Ga1 In1 Se1 Te1 (space group P3m1), +5.4% [11-20]/[1-100] shear strain; HSE06@PBE; calculated smallest direct gap 0.815 eV
Pt1 Ta1 Ti1 Zn1 (space group P4mm); PET-MAD-S 1.6 (machine-learned potential); lowest optical phonon at the zone centre (negative if imaginary) 78.49 cm⁻¹
Au1 In1 P2 (space group R3m); GGA-PBEsol; density of states within about 0.2 eV of the Fermi level 0.541 states/eV per atom; mean Fermi velocity 6.219 10⁵ m/s
B1 Fe1 Ni1 P1 (space group Pm), at 6 gigapascals; DFT-LDA; density of states within about 0.2 eV of the Fermi level 0.561 states/eV per atom